Formula, Symmetry, System, Method, Result
VFeO₃, R-3c, random substitutional alloy, r2SCAN+U, average magnitude of the local V spin moment (atomic spheres) 1.42 μB; average magnitude of the local Fe spin moment (atomic spheres) 3.87 μB; average magnitude of the local O spin moment (atomic spheres) 0.08 μB
CuGa₃As₂Se₂, P-4m2, "silicon dopant on a gallium site (Si_Ga), defect at 1d (0, 0, 0.5), synthesis conditions under which it forms most readily", r2SCAN with HSE06 band edges, formation energy E_f of the defect with charge +1 for a Fermi level at the top of the valence band -0.09 eV; formation energy E_f of the defect with charge 0 for a Fermi level at the top of the valence band 0.87 eV